Simulation summary

| formula | space group | functional | remark | result |
|---|---|---|---|---|
| intermetallic V₃W₂Mo | Cmmm | r²SCAN | - | formation energy per atom -0.08 eV/atom |
| potassium calcium cadmium fluoride (K₃CaCd₂F₉) | P3̄m1 | r²SCAN | - | formation energy relative to the convex hull 27 meV per atom; crystal binding energy relative to isolated atoms 4.00 eV/atom; ρ 3.60 g/cm³ |
| La4Au | I4/mmm | r²SCAN | - | saturation magnetization 0.064 T; P(EF) 22 % |
| strontium nickel iron oxide (Sr₂NiFeO₆) | Fm3̄m | r2SCAN+U | - | Ni atomic magnetic moment μ(Ni) 1.15 Bohr magnetons; Fe atomic magnetic moment μ(Fe) 3.23 Bohr magnetons |
| lithium chromium hydride (Li₆CrH₈) | Fm3̄m | r²SCAN | - | saturation magnetization 0.35 T; P(EF) 100 % |
| CuAl2Se3I | Cm | r2SCAN+rVV10 | - | ⟨q_Bader⟩(Cu) 0.41 e; ⟨q_Bader⟩(Al) 2.20 e; ⟨q_Bader⟩(Se) -1.39 e; ⟨q_Bader⟩(I) -0.65 e |
| potassium actinium plutonium oxide (K₄Ac₃PuO₈) | R3̄m | r²SCAN | - | average volume per atom 19.4 Å^3/atom |
| intermetallic Ta₂Pd₉Zn | P4/mmm | r²SCAN | - | ⟨q_Bader⟩(Ta) 1.63 e; ⟨q_Bader⟩(Pd) -0.42 e; ⟨q_Bader⟩(Zn) 0.50 e |
| intermetallic CaPdZnSn₂ | I4̄m2 | r²SCAN | - | plasma frequency 5.18 eV; Fermi-surface rms average of vF 8.15 ×10⁵ m/s; λ × ρ0 15.5 ×10⁻¹⁶ Ω m²; minimum unscreened plasma frequency 4.95 eV; max. plasma freq. 5.62 eV; ρλ product along the best axis 12.6 ×10⁻¹⁶ Ω m² |
| potassium samarium terbium oxide (K₃SmTb₂O₆) | C2/m | r²SCAN | 4f levels left out | formation energy relative to the convex hull 2 meV per atom; ρ 5.71 g/cm³ |
| intermetallic Pd₃Cu₂Zn | P3̄m1 | r²SCAN | - | ε2 at 3 eV excluding the intraband (Drude) term 9.8; ε2 at 5 eV excluding the intraband (Drude) term 5.2 |
| YCoIr | Imma | r²SCAN | - | real part of the dielectric function at 633 nm -0.82; imaginary part of the relative permittivity at 633 nm 25 |